First-principles data

Calculations on 4H-tin disulfide with SevenNet-0+D3(BJ) (machine-learned potential) yield an enthalpy of formation of -0.5 eV per atom. Experimentally, SnS2 (hexagonal, P-3m1) has a formation enthalpy of -153.6 kJ/mol, or -0.5307 eV/atom (298.15 K).
With r2SCAN, we obtain for the ordered KCl<sub>0.6</sub>Br<sub>0.4</sub>(100) surface (space group No. 12) (thickness t = 13.3 Å) an E<sub>vac</sub> − E<sub>CBM</sub> of 2.1 eV.
With revPBE, we obtain for a neutral F interstitial in AlF3 (space group Pm-3m) (32-atom cell) a maximum atom-resolved spin moment of 0.797 μB.
With PBEsol, we obtain for the α-tin(311) surface (H-capped slab of thickness 11.8 Å) an E<sub>vac</sub> − E<sub>CBM</sub> of 4.2 eV.
Calculations on a neutral H interstitial in antifluorite Li2S (space group Fm-3m) (48-atom cell, S-rich) with rSCAN (remark: doubtful: it includes the strain energy of another functional's geometry) yield an E<sub>form</sub> of 2.1 eV.
With PBEsol, we obtain for Sc<sub>3</sub>Y<sub>2</sub>N<sub>5</sub> (space group No. 12) an enthalpy of formation of -2.0 eV per atom.
With PET-OMat-S (machine-learned potential), we obtain for MoNbN<sub>2</sub> (space group No. 187) an enthalpy of formation of -0.6 eV per atom.
With PBEsol, we obtain for the TiGeSi(001) surface (space group No. 15) (thickness t = 8.6 Å) a vacuum work function of 3.9 eV.
With HSE06, we obtain for NbTaScYO<sub>8</sub> (space group No. 3) a calculated bandgap of 5.2 eV.
Calculations on a two-dimensional (2D) nanosheet of ordered In<sub>0.25</sub>Ga<sub>0.75</sub>Se<sub>0.5</sub>S<sub>0.5</sub> (space group No. 6) (1L nanosheet) with PBE+D3(BJ) yield an energy of cleavage of 0.3 J m⁻².
With RPBE, we obtain for the anatase titanium dioxide(110) surface (thickness t = 12.0 Å) an E<sub>vac</sub> − E<sub>CBM</sub> of 4.3 eV. In experiments on TiO2 (anatase, I41/amd), the electron affinity is 4.1 eV (conduction band minimum relative to vacuum).
Calculations on a neutral Ti vacancy (next to 6 N) in Ti6CN5 (space group P-1) (24-atom cell, from the pure elements) with PET-MAD-S 1.6 (machine-learned potential) yield an E<sub>form</sub> of 4.0 eV.
Calculations on the δ′-dititanium nitride(001) surface (thickness t = 8.9 Å) with PBE yield a N(E) within ~0.2 eV of E<sub>F</sub> of 0.579 states/eV per atom.
With WC, we obtain for the (11-20) surface plane of silver gallium oxide (AgGaO<sub>2</sub>) (space group No. 156) (thickness t = 8.0 Å) (remark: doubtful: the cells may differ in a second way, such as a distortion that only some of them made, so their differences needn't come from the stated change) a γ<sub>surf</sub> of 0.0 J m⁻².
With r2SCAN, we obtain for GaTh<sub>2</sub> (space group No. 140) a N(E) within ~0.2 eV of E<sub>F</sub> of 0.888 states/eV per atom.
Calculations on the (110) surface plane of cesium hexafluorosilicate (Cs<sub>2</sub>SiF<sub>6</sub>) (space group No. 225) (thickness t = 6.3 Å) with HSE06@PBE yield a calculated smallest valence-to-conduction band gap at the same k-point of 8.536 eV.
Calculations on ordered ZnS<sub>0.75</sub>Se<sub>0.25</sub> (space group No. 156) with HSE06@PBE yield a calculated widest gap in the density of states around E<sub>F</sub> of 2.709 eV and a calculated ε(lowest unoccupied) − ε(highest occupied) of 2.709 eV.
Calculations on K-site Ba (site 2 of 2) in potassium molybdate (K<sub>2</sub>MoO<sub>4</sub>) (space group No. 2) (substituted fraction x = 1/8) with r2SCAN yield a total spin magnetic moment of the cell of 1 μB.
Calculations on a two-dimensional (2D) nanosheet of CdI2-type hafnium diselenide (1L nanosheet) with LAK yield a VBM depth below vacuum of 5.9 eV.
With PBE, we obtain for a two-dimensional (2D) nanosheet of WSSe (space group No. 8) (1L nanosheet) (remark: doubtful: the result may have an error that comes from the set-up or the analysis) a conduction-band effective mass of 0.46 m_e.
Calculations on the (100) surface of WTiO4 (space group I-4m2) (7.7 Å film) with LDA (remark: doubtful) yield a N(E) within ~0.2 eV of E<sub>F</sub> of 0.130 states/eV per atom.
With HSE06@PBE, we obtain for the (010) surface of GaAl2P2As (space group Imm2) (5.9 Å film) a calculated bandgap of 1.0 eV.
Calculations on AuPS<sub>4</sub> (space group No. 82) with r2SCAN yield a calculated widest gap in the density of states around E<sub>F</sub> of 1.194 eV and a calculated ε(lowest unoccupied) − ε(highest occupied) of 0.019 eV.
With PBE, we obtain for ordered Ga<sub>0.5</sub>Al<sub>0.5</sub>Sb<sub>0.75</sub>As<sub>0.25</sub> (space group No. 160) an enthalpy of formation of -0.2 eV per atom.